formula	symmetry	case	theory	remark	result
gaseous CoOI2	-	name: diiodooxocobalt	B2GP-PLYP-D3(BJ)//ωB97X-D3(BJ)	a ground state's spin is unsure	electronic energy of the quartet relative to the sextet 0.91 eV
aqueous [Cu(C2H7O7P2)(H2O)4]⁺	-	octahedral, doublet, ligand bound by 1 alcohol OH and 1 phosphoryl O, protonated at coordinated alcohol O and phosphoryl O ×3; ligand, in any protonation state: 1-hydroxyethane-1,1-diphosphonate	ωB97M-V/SMD//B3LYP-D4 with no outer waters	-	intrinsic atomic orbital charge on Cu 1.45 e; intrinsic atomic orbital charge on the 1-hydroxyethane-1,1-diphosphonate ligand -0.69 e; mean intrinsic atomic orbital charge per water ligand 0.06 e; intrinsic atomic orbital charge on the most positive H 0.449 e; spin population on Cu 0.79
O diffusion into the Cu(100) surface	-	1.7 × 10¹⁴ O atoms/cm², migration from the most favorable site no deeper than 2.15 Å to the most favorable one 2.15–4.3 Å deep	BEEF-vdW + harmonic transition-state theory on rescaled rev-vdW-DF2 geometries and vibrations	-	log10 of the rate constant in s⁻¹ (200 °C) 10.3; log10 of the rate constant in s⁻¹ (300 °C) 10.8; log10 of the rate constant in s⁻¹ (400 °C) 11.1
pristine Co(0001)	-	HfCl4 adsorbed on a full inhibitor layer of acetylacetone (enol) (bound by Hacac → C5H7O2* + ½ H2; 2.7 per nm²), less one molecule per cell,, surface cell area 1.47 nm²	rev-vdW-DF2//r2SCAN+rVV10	not checked against measurements	molecular adsorption energy (negative if bound) -1.97 eV
CoSi2	Fm-3m	(211) surface	r2SCAN+rVV10//rev-vdW-DF2	not checked against measurements	surface energy 2.4 J/m²
reaction Ti(N(CH3)2)3Cp(g) + 2 SiH3N(CH3)2(g) → TiSi2(s) + 5 CH3NCH2(g) + 5/2 C2H4(g) + 3 H2(g)	-	-	optB88-vdW//rev-vdW-DF2	this method missed its lab check, putting depositions too far uphill	electronic reaction energy 7.14 eV; reaction free energy with each gas at 1 bar (200 °C) 1.29 eV; reaction free energy with each gas at 1 bar (300 °C) 0.22 eV; reaction free energy with each gas at 1 bar (400 °C) -0.86 eV
gaseous TaCl4(NEtMe)	-	name: tetrachloro(ethylmethylamido)tantalum	PBE0-D3(BJ)//ωB97X-D3(BJ)	not checked against measurements; the ion is at best metastable	adiabatic ionization energy 8.25 eV
a-Ga-Zn-O (cation ratio Ga:Zn = 5:1)	-	Ga atom (bonded to 4 O; 3.66 Å from the defect) at an O vacancy (charge 0; the missing O was bonded to 2 Ga and 1 Zn; nearest metals Ga at 1.6 Å, Ga at 1.8 Å, Zn at 2.5 Å, Ga at 3.0 Å and Ga at 3.3 Å)	LAK on r2SCAN geometries	such values missed their lab check; a learned potential made the glass	quadrupole coupling C_Q of ⁷¹Ga 11.9 MHz
amorphous indium gallium zinc oxide with an atomic ratio of In:Ga:Zn = 1:3:6	-	H atom (neighbours Ga at 1.69 Å (which has 3 O), Zn at 1.73 Å (2 O); nearest O at 2.72 and 2.74 Å) at an O vacancy holding one H (charge 0; as H on metal; the missing O was bonded to 1 Ga and 3 Zn; nearest metals Zn at 1.8 Å, Ga at 1.9 Å, Zn at 2.2 Å, Zn at 2.7 Å and Zn at 3.5 Å)	r2SCAN	not checked against measurements; a learned potential made the glass; it may ionize in a larger cell; this form is never the stable one in HSE06	isotropic ¹H hyperfine coupling 64.7 MHz; principal ¹H hyperfine value (smallest in size) 58.0 MHz; principal ¹H hyperfine value (middle in size) 58.6 MHz; principal ¹H hyperfine value (largest in size) 77.6 MHz
few-layer MoSe2 (5 layers, stacked AbA CaC AbA CaC AbA)	-	site letters run upward through the stack, cations lowercase and anions uppercase	r2SCAN+rVV10	not checked against measurements	mean electrostatic potential at layer 5's atoms minus layer 4's (from the bottom) -53.9 mV; electron transfer upward from layer 4 to layer 5 1.58 ×10¹² cm⁻²
bare W(110)	-	bis(ethylbenzene)molybdenum adsorbed on a full inhibitor layer of pyridine (bound by pyridine → C5H4N* + ½ H2; 4.7 per nm²), 1.48 nm² cell	transition-state theory on optB88-vdW//r2SCAN+rVV10	not checked against measurements; a structure isn't fully relaxed; with estimated vibrations	Arrhenius activation energy of molecular desorption (250 °C) 0.83 eV; log10 of the rate constant of molecular desorption in s⁻¹ (150 °C) 8.5; log10 of the rate constant of molecular desorption in s⁻¹ (250 °C) 10.4; log10 of the rate constant of molecular desorption in s⁻¹ (350 °C) 11.7
hydroxylated monoclinic HfO2(-111), with 2.3 terminal OH and 2.3 bridging OH per nm²	-	band of the O-H stretch of OH bonded to two Hf (one mode per cell) at the reacting site before the step O-HfCl3* + H2O → O-HfCl2(OH)* + HCl (earlier: HfCl4 binds at O-H and loses Cl as HCl), 1.3 nm² cell	PBEsol	not checked against measurements; rough, from few k-points	infrared intensity (per cell, summed over both in-plane directions) 210 km/mol